Computed values

formula  symmetry  system  theory  remark  result
c-In<sub>2</sub>O<sub>3</sub>  -  O-H pair (O<sub>i</sub>–H<sub>i</sub>), charge state +1  r²SCAN  such values missed their lab check  O 1s XPS binding energy shift from the pristine host (initial-state approximation, one atom 0.7 Å away from the defect center) 2.18 eV; initial-state O 1s BE shift vs. pristine bulk (one atom at 1.7 Å from the defect center, lower-valued of 2 distinct environments there) 1.24 eV; initial-state O 1s core-level binding energy shift relative to the pristine crystal for an atom 1.7 Å from the defect center (higher value of 2 inequivalent site types at that distance) 2.37 eV; O 1s XPS binding energy shift from the pristine host (initial-state approximation, one atom 2.6 Å away from the defect center) 0.29 eV; O 1s XPS binding energy shift from the pristine host (initial-state approximation, one atom 3.0 Å away from the defect center) 0.34 eV; O 1s XPS binding energy shift from the pristine host (initial-state approximation, one atom 3.2 Å away from the defect center) 0.53 eV
monoclinic ordered Hf<sub>0.5</sub>Zr<sub>0.5</sub>O<sub>2</sub>  Pc, monoclinic  vacancy-Y pair (VO–YZr), polar orthorhombic phase, alternating Hf/Zr (001) layers, charge state +1, O site coordinated by 2 Zr (2.04–2.16 Å) and 1 Hf (2.13 Å)  r²SCAN  such values missed their lab check  O 1s XPS binding energy shift from the pristine host (initial-state approximation, one atom 2.2 Å away from the defect center) 0.09 eV; O 1s XPS binding energy shift from the pristine host (initial-state approximation, one atom 2.4 Å away from the defect center) 0.00 eV; initial-state O 1s BE shift vs. pristine bulk (one atom at 2.5 Å from the defect center, lower-valued of 2 distinct environments there) -0.13 eV; initial-state O 1s core-level binding energy shift relative to the pristine crystal for an atom 2.5 Å from the defect center (higher value of 2 inequivalent site types at that distance) 0.53 eV; O 1s XPS binding energy shift from the pristine host (initial-state approximation, one atom 2.8 Å away from the defect center) -0.11 eV; O 1s XPS binding energy shift from the pristine host (initial-state approximation, one atom 2.9 Å away from the defect center) -0.18 eV